Calculated properties

[r2SCAN+rVV10] vitreous SrTiO3, reaction Sr-O + HF → Sr-F + H-O of one molecule with one Sr-O bond, at one 2.55 Å bond picked for a low transition state, with the attacked Sr bonded to 6 O, and the leaving O to 1 Ti and 3 Sr at angles of 93°, 100° and 143° to the bond, before the molecule comes (remark: a learned potential made the glass): net atomic charge on the attacked Sr (Bader) = 1.62 e, leaving O Bader charge = -1.29 e